Calculated properties

| crystal | space group | theory | net magnetization [μB/atom] |
|---|---|---|---|
| Sr5Ta2O10 | P21 | r2SCANh | 0.0 |
| Li2Au6In | P42/mnm | r²SCAN | 0.0 |
| Zn3V2O8 | C2/m | r2SCAN+U | 0.0 |
| vacancy-ordered double perovskite Rb2HfCl6 | - | r2SCAN+rVV10 | 0.0 |
| La2GeSi2 | Cmcm | r²SCAN | 0.0 |
| La3SbSe2 | C2/m | r²SCAN | 0.0 |
| Ag2CdSiTe4 | I-42m | r2SCANh | 0.0 |
| Ca4PdAu | Pmn21 | r²SCAN | 0.0 |